{"compound": "SiO2/Si0.5Ge0.5(001) strained to Si", "system": "Si dangling bond (backed by two Si and one Ge, a centre of the Pb family) near the interface, 0.9 Å into the Si0.5Ge0.5 from interface 1, total charge 0, reaction: Si-H + H′2 → Si-H′ + HH′", "method": "HISS", "remark": "one path at one site in one model; the same calculation in HSE06 missed its lab check", "E(initial) w.r.t. isolated passivated site (q = 0) + gas-phase H2 [eV]": 0.11, "energy of the transition state with respect to a lone neutral passivated site and a free H2 molecule [eV]": 2.80}